Calculations on a (001)-oriented film of AuNi (around 14 angstroms thick, outermost gold swapped out for copper) with MS0 yield a density of states N(E) averaged over approximately EF ± 0.2 eV of 0.575 states/eV per atom, a spin polarization near the Fermi level of -43.82 % and a maximum atom-resolved spin moment of 0.801 μB. With DFT (r2SCAN), we obtain for a (100)-oriented orthorhombic AuRuNb surface in Cmcm, no. 63 (thickness t = 9.2 Å) a density of states N(E) averaged over approximately EF ± 0.2 eV of 0.775 states/eV per atom.